The recoil ejection of HfCl from the surface of monoclinic HfO₂(-111), starting from the bare surface, with 2 Cl put in place of O at 3.1 per nm² (kick along the outward normal to the group HfCl as a whole with ligands that it shared with its neighbours, which has 4 Hf-O, 1 Hf-Cl and 1 Cl-Hf bonds to the surface and whose Hf lies 2.33 Å below the highest atom, 1.31 nm² cell at 0 K) was studied in DFT-r2SCAN (remark: on a coarse k-mesh that may miss the band edges), where its calculated band gap of the slab (before the kick) equals 3.95 eV.